Simulation summary

| formula | symmetry | functional | remark | result |
|---|---|---|---|---|
| manganese palladium chloride (Mn<sub>2</sub>PdCl<sub>8</sub>) | C2/m | r2SCAN+U+rVV10 | - | distance to the convex hull 135 meV atom⁻¹; mass per unit volume 2.90 g/cm^3 |
| C18H18O2S2 | P21/c | r2SCAN+rVV10 | - | mean atomic volume 9.7 Å^3/atom |
| La<sub>2</sub>Ag<sub>5</sub>Ga<sub>3</sub> intermetallic | Ibam | r²SCAN | - | E<sub>f</sub> -0.34 eV atom⁻¹ |
| ordered Mg<sub>0.5</sub>Zn<sub>0.5</sub>Al | I4/mmm | r²SCAN | - | plasma frequency ω<sub>p</sub> 9.61 eV; rms electron group velocity at E<sub>F</sub> 13.4 ×10⁵ m/s; electrical resistivity times electron MFP 7.36 ×10⁻¹⁶ Ω m²; ω<sub>p</sub>,min 9.31 eV; maximum plasma frequency 9.75 eV; electrical resistivity times electron mean free path (ρ·λ) for transport along the best axis 7.14 ×10⁻¹⁶ Ω m² |
| cesium palladium fluoride (CsPdF<sub>6</sub>) | R-3m | r²SCAN | - | mass per unit volume 4.08 g/cm^3 |
| Zr<sub>2</sub>Pd intermetallic | I4/mcm | r²SCAN | - | average Bader charge of Zr 0.82 e; average Bader charge of Pd -1.63 e |
| chromium manganese germanide (CrMn<sub>6</sub>Ge<sub>6</sub>) | P6/mmm | r²SCAN | - | Cr atomic magnetic moment μ(Cr) -3.68 μB; Mn atomic magnetic moment μ(Mn) 2.43 μB |
| C4H2CdN2O2 | C2/c | r2SCAN+rVV10 | - | B/G 4.36; P-wave velocity V<sub>P</sub> 4.17 km s⁻¹; S-wave velocity V<sub>S</sub> 1.75 km s⁻¹; Debye sound velocity v<sub>D</sub> 1.98 km s⁻¹; Debye temperature T<sub>D</sub> 270 K; κ<sub>min</sub> 0.90 W m⁻¹ K⁻¹ |
| La<sub>5</sub>AsS<sub>5</sub> | C2/m | r2SCAN+rVV10 | - | colour parameter L* 49; a* -9; CIELAB b* -7; CIELAB chroma 11 |
| Y<sub>8</sub>As<sub>3</sub>PSe<sub>4</sub> | R-3m | r²SCAN | - | plasma frequency ω<sub>p</sub> 4.34 eV; rms electron group velocity at E<sub>F</sub> 7.11 ×10⁵ m/s; electrical resistivity times electron MFP 19.4 ×10⁻¹⁶ Ω m²; ω<sub>p</sub>,min 3.88 eV; maximum plasma frequency 4.55 eV; electrical resistivity times electron mean free path (ρ·λ) for transport along the best axis 17.8 ×10⁻¹⁶ Ω m² |
| calcium lanthanum titanium oxide (CaLa<sub>2</sub>TiO<sub>6</sub>) | P2<sub>1</sub>/c | r²SCAN | - | C44 81.0 GPa; C55 70.3 GPa; C66 75.2 GPa; C15 0.4 GPa; C25 15.5 GPa; C35 -20.5 GPa |
| MnPt<sub>5</sub> intermetallic | Cmmm | r²SCAN | - | mean ε2 over 800–2500 nm (interband only, no Drude term) 66 |
| Sc<sub>2</sub>Zr<sub>3</sub>Sn<sub>4</sub> intermetallic | P2<sub>1</sub>/c | r²SCAN | - | average Bader volume per Sc atom 13.7 Å^3; average Bader volume per Zr atom 17.5 Å^3; average Bader volume per Sn atom 32.8 Å^3 |
| C<sub>14</sub>H<sub>8</sub>Cl<sub>4</sub>N<sub>2</sub>OS | P-1 | r2SCAN+rVV10 | - | electric field gradient (EFG) V<sub>zz</sub> at oxygen nuclei -15.3 ×10²¹ V/m²; asymmetry parameter of the electric field gradient at O 0.02; O quadrupolar coupling magnitude 9.47 MHz; highest O NQR frequency 2.84 MHz; electric field gradient (EFG) V<sub>zz</sub> at sulfur nuclei 20.3 ×10²¹ V/m²; asymmetry parameter of the electric field gradient at S 0.79 |
| cesium rubidium calcium fluoride (Cs<sub>2</sub>RbCa<sub>2</sub>F<sub>7</sub>) | I4/mmm | r²SCAN | - | m<sub>e</sub>* in the ab plane 0.48 mₑ; electron effective mass m<sub>e</sub>* along the c direction 0.60 mₑ |
| C<sub>10</sub>H<sub>10</sub>N<sub>2</sub>O<sub>4</sub> | P-1 | r2SCAN with spin–orbit coupling | - | magnitude of the valence-band spin splitting 0.00 meV; VB spin-splitting coefficient α 0.00 eV Å; spin splitting of the conduction band 0.00 meV; linear spin-splitting coefficient of the conduction band 0.00 eV Å |
| gadolinium yttrium fluoride (GdYF<sub>6</sub>) | P-6 | r²SCAN | - | VB effective density of states at 300 K 6.9e+20 cm^-3; energy separation to the next valence band of the same spin 0.03 eV; absolute energy difference between the majority- and minority-spin VBMs 0.21 eV |
| potassium cobalt fluoride (K<sub>2</sub>CoF<sub>5</sub>) | Pmmm | r2SCAN+U | - | c-axis hole mass m<sub>h</sub>,c 35 mₑ; hole effective mass along the b axis 35 mₑ |
| C<sub>8</sub>H<sub>6</sub>N<sub>2</sub>O<sub>5</sub>W | P-1 | r2SCAN+rVV10 | - | nearest-neighbour N–H distance 1.01 angstrom; nearest-neighbour C–H distance 1.09 angstrom; nearest-neighbour C–O distance 1.15 angstrom; nearest-neighbour C–N distance 1.33 angstrom; nearest-neighbour W–C distance 2.00 angstrom |
| bismuth orthotantalate | Pnc2 | r²SCAN | - | b-axis electron effective mass 1.3 mₑ; electron effective mass along the a axis 1.5 mₑ; electron effective mass m<sub>e</sub>* along the c direction 5.7 mₑ |
| NaPdBr4 | P21/c | HSE06 | - | calculated minimum vertical gap between the valence and conduction bands 1.52 eV |
| C<sub>17</sub>H<sub>18</sub>O<sub>3</sub> | P-1 | r2SCAN+rVV10 | - | average Bader charge of C 0.16 e; average Bader charge of H 0.05 e; average Bader charge of O -1.18 e |
| BaSrIrCu intermetallic | R3m | r2SCAN+rVV10 | - | colour parameter L* 69; a* 2; CIELAB b* -5; CIELAB chroma 6 |
| magnesium vanadium oxide (MgV<sub>2</sub>O<sub>4</sub>) | C2/c | r2SCAN+U | - | C44 93.4 GPa; C55 87.2 GPa; C66 105 GPa; C15 5.9 GPa; C25 3.5 GPa; C35 1.6 GPa |
| manganese iron aluminum boride (Mn<sub>2</sub>Fe<sub>5</sub>AlB<sub>2</sub>) | P4/mbm | r²SCAN | - | average Bader charge of Mn 0.72 e; average Bader charge of Fe -0.40 e; average Bader charge of Al 1.82 e; average Bader charge of B -0.63 e |
| CsHBrF | Pm | r2SCAN+rVV10 | - | hole effective mass along the b axis 0.73 mₑ; valence-band hole effective mass at an angle of 6° to the reciprocal axis a* 15 mₑ; effective hole mass along a direction tilted 6° from the c axis 39 mₑ |
| Cs2RbPbBr5 | Immm | r2SCAN+rVV10 shifted to the HSE06 gap | - | refractive index along the a axis at 589 nm 1.95; real part of the refractive index for E ∥ b at 589 nm 1.82; n<sub>c</sub>(589 nm) 1.84 |
| KU<sub>2</sub>P<sub>3</sub>O<sub>12</sub> | R-3c | r2SCAN+U | - | occupation n_3p per K atom 6.0; occupied K 3p band center relative to the valence band maximum -13.29 eV; occupation n_6d per U atom 1.4; occupied U 6d band center relative to the valence band maximum -5.64 eV; occupation n_5f per U atom 2.7; occupied U 5f band center relative to the valence band maximum -1.08 eV |
| MnFeF5 | C2/c | r2SCAN+U | - | Mn atomic magnetic moment μ(Mn) 4.14 μB; Fe atomic magnetic moment μ(Fe) -4.04 μB |
| In<sub>2</sub>Ba<sub>4</sub>Se<sub>2</sub>S<sub>5</sub> | P4/mbm | r2SCAN+rVV10 | - | distance to the convex hull 0.0 meV atom⁻¹; E<sub>coh</sub> per atom 4.55 eV atom⁻¹; mass per unit volume 4.92 g/cm^3 |
| cesium sodium lanthanum chloride (Cs<sub>3</sub>Na<sub>2</sub>LaCl<sub>9</sub>) | P-3m1 | r2SCAN+rVV10 | - | magnetization 0.025 T; spin polarization at the Fermi level -88 % |
| palladium selenide (Pd<sub>2</sub>Se<sub>3</sub>) | R-3c | r²SCAN | metallic, and in good metals electrons carry most of the heat | B/G 4.04; P-wave velocity V<sub>P</sub> 4.28 km s⁻¹; S-wave velocity V<sub>S</sub> 1.85 km s⁻¹; Debye sound velocity v<sub>D</sub> 2.09 km s⁻¹; Debye temperature T<sub>D</sub> 227 K; κ<sub>min</sub> 0.59 W m⁻¹ K⁻¹ |